DFT results

| Compound | Space group | System | Functional | Remark | Result |
|---|---|---|---|---|---|
| AlMe2Cl adsorbed on a free monolayer of MoS2, with one top S in 16 missing | - | adsorbed as the whole molecule, 0.72 per square nanometre | ωB97M-V//r2SCAN+rVV10 | not checked against measurements | adsorption energy referenced to half a gas-phase [AlMe2Cl]2 molecule -0.08 eV |
| Ca-Hf co-doped wurtzite AlN with 4.17% Ca and 4.17% Hf on the cation sites | - | zero stress, one Al44Ca2Hf2N48 SQS supercell, coherent switching path through the planar layered-hexagonal structure | HSE06 on r2SCAN+rVV10 geometries | not checked against measurements | transition-state energy for polarization switching, relative to the initial polar state 200.3 meV per formula unit |
| Ta | Im-3m | randomly placed P atoms on Ta sites, 12.0 per 100 lattice sites | GGA-PBEsol | the lattice partly rebuilt itself on relaxing | closest P···P contact 2.87 Å; shortest P–Ta distance 2.37 Å; closest Ta···Ta contact 2.50 Å |
| the gas-phase reaction SiH3(OtBu) → SiH2(OtBu) + H | - | - | a collision-limit estimate on ωB97M-V//PBE0-D3(BJ) | not checked against measurements | log10 of an upper bound on the high-pressure rate constant in s⁻¹ at 200 °C -26.0; log10 of an upper bound on the high-pressure rate constant in s⁻¹ at 300 °C -18.5; log10 of an upper bound on the high-pressure rate constant in s⁻¹ at 400 °C -13.2 |
| amorphous In-Ga-Zn oxide (In:Ga:Zn = 3:1:1) | - | Zn atom (bonded to 4 O; 3.60 Å from the defect) at an O vacancy holding one H (charge +1; as H on metal; the missing O was bonded to 3 In and 1 Ga; nearest metals Ga at 1.7 Å, In at 2.3 Å, In at 2.6 Å, In at 2.7 Å and In at 3.3 Å) | HSE06 on r2SCAN geometries | such values missed their lab check; a learned potential made the glass | ⁶⁷Zn quadrupolar coupling constant C_Q 32.4 MHz |
| the aqueous cleavage of the In-O bond of In(OH)F(H2O)-OIn(OH)2(H2O) (a cluster model of In2O3) by HF with H3O⁺ | - | 3 further explicit waters, etchant at 1 mol/L, its parts already together, a path on which the metal first binds the new group | ωB97M-V/C-PCM//B3LYP-D4 | this method missed its lab check; the metal has fewer neighbors than in many solids, so may react far more easily than its film; the metal may hold too few waters; ωB97M-V's barriers on metals are below measured ones; forms with a further bridge, which can be much lower, were left out | activation free energy at 25 °C (largest rise from the reactants or any earlier minimum) 43.3 kJ mol⁻¹; log10 of the per-bond transition state theory rate in s⁻¹ at 25 °C with 1 M preformed etchant complex 5.2 |
| gas-phase dissociative electron attachment e⁻ + Ta(NtBu)(OH) → Ta(NtBu) + OH⁻ | - | - | PBE0-D3(BJ)//ωB97X-D3(BJ) | not checked against measurements | thermochemical reaction threshold ΔE(0 K) 3.52 eV |
| vacuum-separated HfO2 (111) slab containing 5 cation layers and constructed from the monoclinic structure (space group P21/c) | - | H2O coverage of 2 per 49 Å² on each side | r2SCAN+rVV10 | not checked against measurements | tensile surface stress along the 7.26 Å in-plane lattice vector (compression negative) 4.26 N/m; diagonal component of the surface stress tensor perpendicular to the 7.26 Å lattice vector (tension taken as positive) 0.70 N/m; magnitude of the shear component of the surface stress along the 7.26 Å axis 0.83 N/m |